First-principles data

[SCAN] ScPdZn in Cmcm, #63: electronic density of states near the Fermi level (within about 0.2 eV) = 0.522 states/eV per atom
[SG4] MgYScIn in F-43m, #216: electronic density of states near the Fermi level (within about 0.2 eV) = 0.773 states/eV per atom, average Fermi velocity = 2.649 10⁵ m/s, G_Hill = 32.32 GPa, Young's modulus (Voigt–Reuss–Hill average) = 82.26 GPa, elastic stiffness coefficient c11 = 75.44 GPa, elastic stiffness coefficient c12 = 52.70 GPa
[BLYP] Ti3MoIr2 in Cmmm, #65: electronic density of states near the Fermi level (within about 0.2 eV) = 0.459 states/eV per atom
[LAK] MgHf3N in Pm-3m, #221: electronic density of states near the Fermi level (within about 0.2 eV) = 0.576 states/eV per atom
[PBEsol] Ir in I4/mmm: electronic density of states near the Fermi level (within about 0.2 eV) = 1.173 states/eV per atom, average Fermi velocity = 6.589 10⁵ m/s
[BEEF-vdW] CaAg2As2 in P-3m1, #164: electronic density of states near the Fermi level (within about 0.2 eV) = 0.571 states/eV per atom
[PBEsol] SnZr3 in I4/mmm: electronic density of states near the Fermi level (within about 0.2 eV) = 1.040 states/eV per atom, average Fermi velocity = 3.227 10⁵ m/s, intraband plasma frequency ω_p (isotropic average) = 4.000 eV, in-plane Drude plasma frequency = 4.234 eV, Drude plasma frequency for light polarized along c = 3.484 eV, directionally averaged resistivity–mean free path product = 12.31 10⁻¹⁶ Ω m²
[r²SCAN+SOC] MoP in P-6m2, +2.4% uniaxial strain along [1-100]: electronic density of states near the Fermi level (within about 0.2 eV) = 0.403 states/eV per atom, average Fermi velocity = 6.008 10⁵ m/s, strain energy = 7.415 meV atom⁻¹, σ (uniaxial, tension positive) = 6.894 GPa
[HSE06] Hf2Mn3Ga in R-3m, #166, +1% biaxial strain in the (0001) plane, other dimensions held: electronic density of states near the Fermi level (within about 0.2 eV) = 0.469 states/eV per atom, strain energy = 4.296 meV atom⁻¹, average in-plane stress (σ_xx + σ_yy)/2 (tensile > 0) = 4.675 GPa
[WC] Ta4NbW5 in P4/mmm, #123: electronic density of states near the Fermi level (within about 0.2 eV) = 0.679 states/eV per atom
[MS-B86bl] TiCuZnGe in Pmmm, #47: electronic density of states near the Fermi level (within about 0.2 eV) = 0.348 states/eV per atom, average Fermi velocity = 5.589 10⁵ m/s
[GAM] AlNiP in P-6m2, #187, on the lattice of MgNiP: electronic density of states near the Fermi level (within about 0.2 eV) = 0.429 states/eV per atom, average Fermi velocity = 7.382 10⁵ m/s, highest spin magnetic moment among all atomic sites = 0.000 Bohr magnetons